Calculated properties

Formula, Symmetry, Case, Theory, Remark, Result
O-site Cl dopant in a-InGaZnO₄ (3 K/ps quench), -, "at an O site originally bonded to Ga at 1.88 Å, Zn at 2.02 Å, Zn at 2.10 Å, In at 2.29 Å", DD-PBE0, a learned potential made the glass; not checked against measurements; one site in one model; includes a lasting rearrangement of the glass, "reaction energy E_r for occupying the vacant O site from ½Cl₂ (charge state going from 0 to +1, electron chemical potential at the CBM, negative if downhill) -1.84 eV; reaction energy E_r for occupying the vacant O site from ½Cl₂ (charge state going from +2 to +1, electron chemical potential at the CBM, negative if downhill) -2.23 eV"
quartz (silicon dioxide), "P3₂21, No. 154", "phosphorus substitutional on silicon (P_Si), net spin 1 μB at charge 0 and 0 μB at charge -1, in a metastable form at charge -1", r2SCAN, one charge is never the lowest (negative U), mass-weighted displacement ΔQ between charge states 0 and -1 2.61 amu^½ Å; largest atomic displacement between the 0 and -1 charge states 0.25 Å
pristine Ru(0001), -, "reaction MoO2Br2 → MoOBr2* + O*, 1.01 nm² cell", rev-vdW-DF2//r2SCAN+rVV10, r2SCAN+rVV10 missed its lab check on barriers; a higher saddle may lie on the way; a lower path may exist; a structure isn't fully relaxed; the adsorbed molecule has a nearly broken bond, activation barrier relative to the adsorbed state 1.43 eV
"Mo(110), with half a layer of O in threefold hollows (2×1)", -, "C atom (bonded to H and 2 N; C-N 1.33 Å) of intact adsorbed 1,2,4-triazole, coverage 0.89 per nm²", r2SCAN+rVV10, -, C–H bond length 1.08 Å; vertical position with respect to the top non-H surface atom prior to adsorption 3.1 Å
bare monoclinic HfO2(-111), -, "O atom (bonded to H and C, and to Hf of the surface; donating an H bond to O) of intact adsorbed MeOH, coverage 0.76 per nm²", PBEsol ΔSCF on r2SCAN+rVV10 geometries, not checked against measurements, O 1s BE shift from O bonded to H and C in methanol vapor -1.24 eV